DFT results

When splitting of Mo(CH2CHCH2)(CH2CHCH)* into co-products Mo(CH2CHCH2)* and CH2CHCH* on the (110) face of molybdenum is calculated with r2SCAN+rVV10//rev-vdW-DF2 (remark: this method puts whole depositions too far uphill), the ΔEr (each adsorbed species calculated separately) is -0.03 eV. We ran optB88-vdW//rev-vdW-DF2 on the reaction CH3C(CH2)C(CH2)(CH3)O* → dmbd* + O* on Ru(0001) (dmbd: 2,3-dimethylbutadiene) (remark: not checked against measurements) and found that its ΔEr (each adsorbed species calculated separately) is -1.21 eV. When the reaction O-[C6H15Si]* + MoCl5 → O-MoCl4* + [C6H15Si]Cl at a full inhibitor layer of butyl(dimethylamino)dimethylsilane (bound by SiMe2(nBu)(NMe2) + H* → SiC6H15* + C2H7N; 2.1 per nm²) on amorphous SiO2 with 4.1 OH per nm² (1.45 nm² cell) is calculated with r2SCAN+rVV10 (remark: not checked against measurements; one patch of a glass that a learned potential made; the separated products may be too high; the slab has a lower form), the reaction energy to the fully separated products, referenced to the separated reactants is 0.36 eV.